Calculated properties

## In₂NiRh₄Mg (space group P4/mmm, no. 123), neutral nickel vacancy defect, 32 atoms per supercell, pure elements as reference
DFT (r2SCAN) results
defect formation enthalpy ΔH_f: 1.60 eV